Within r²SCAN, the V_Cd–F_Te pair in cubic cadmium(II) telluride (q = -1) is found to have a 2-atom average of the Cd net atomic charge (Bader) at 5.0 Å from the defect center of 0.58 e, a 2-atom average of the Te net atomic charge (Bader) at 5.2 Å from the defect center of -0.60 e, a Bader atomic charge at a single Cd site (distance to defect centre: 6.2 Å) of 0.59 e and a 2-atom average of the Cd net atomic charge (Bader) at 6.4 Å from the defect center of 0.59 e.